Simulation summary

CdAg<sub>2</sub>SiSe<sub>3</sub>S (space group #7) / DFT (r2SCAN) / bulk elastic modulus: 53 GPa
LiSr3TaO6 (space group R-3c) / DFT (r2SCAN) / bulk elastic modulus: 102 GPa